[PET-MAD-S 1.6 (machine-learned potential)] K6CdCl8 [Fm-3m]: ΔEf = -2.10 eV per atom